Computed values

Crystal, Method, Remark, n-type Schottky barrier height [eV], p-type Schottky barrier height [eV]
YScO3 (100) (Pnma) with a Ni3Sn4 (100) (C2/m) overlayer, r2SCAN+rVV10 with HSE06 band edges, this method failed a lab check: a barrier's change between two metals on one substrate, 2.65, 3.65
I4/mcm Mo5Si3(110) on Fm-3m Ar(100), r2SCAN+rVV10 with HSE06 band edges, this method failed a lab check: a barrier's change between two metals on one substrate, 3.05, 7.37